Hg7Cu in I4/mmm was studied in LDA (VWN), where its computed bandgap equals 0.0 eV.